Calculated properties

Cs4Ca3Cl10 in I4/mmm was studied in r²SCAN+rVV10, where its volume per atom equals 32.5 Å³ per atom.